GdYCuO$_{4}$ (Cmcm) by DFT (r2SCAN) => average DOS within approximately ±0.4 eV of the Fermi level 0.110 states/eV per atom, degree of spin polarisation around E$_{F}$ 1.30 %, maximum atom-resolved spin moment 6.910 μ_B